First-principles data

According to r²SCAN, a V_Ge center in the near-interface region of SiO₂-on-Si₀.₇₅Ge₀.₂₅(110) with Si₀.₇₅Ge₀.₂₅ strained in plane to Si (6.8 Å into Si₀.₇₅Ge₀.₂₅ from interface no. 1, site having 1 Ge and 3 Si atoms as bonding partners) (remark: one site in one model; one charge is only metastable; the defect moves or rebonds away from this site; the same calculation in HSE06 missed its lab check) has a Fermi level position above the Si₀.₇₅Ge₀.₂₅ VBM where the stable charge state changes between -2 and -3 of 1.01 eV.